First-principles data

r2SCAN run on cubic rocksalt (B1) AlN with magnesium and silicon substituting 12.5% and 12.5% of the cations, respectively, 0 GPa, Al36Mg6Si6N48 quasirandom supercell, single configuration (remark: the same calculation in r2SCAN+rVV10 missed its lab check) finished: energy relative to the wurtzite phase = 345.4 meV per formula unit
PBEsol run on boron-doped zinc blende Ga0.75Sc0.25N, 8.33 at.% on the cation sublattice, 0 GPa, Ga32Sc12B4N48 quasirandom supercell, single configuration (remark: not checked against measurements) finished: energy relative to the wurtzite phase = 40.9 meV per formula unit